Task: estimate the r²SCAN+D3(BJ)-ATM result for the (0 0 1) face of orthorhombic RhPt₃In (Cmcm) (3.9 Å slab).
Answer: mean density of states in a window of roughly ±0.2 eV centred on EF 1.092 states/eV per atom

Task: estimate the LDA result for the (0 0 1) face of tetragonal WPd₄ (I4/m) (5.7 Å slab).
Answer: mean density of states in a window of roughly ±0.2 eV centred on EF 0.932 states/eV per atom

Q: What does vdW-DF3-opt2 give for orthorhombic Zr₅In (Cmmm)?
A: The mean density of states in a window of roughly ±0.2 eV centred on EF is 1.184 states/eV per atom.

Task: estimate the PBEsol result for a (010) slab of MoPt₂Si₂Ge (approximately 9 Å thick, indexed in the unit cell of the ordered structure).
Answer: mean density of states in a window of roughly ±0.2 eV centred on EF 0.527 states/eV per atom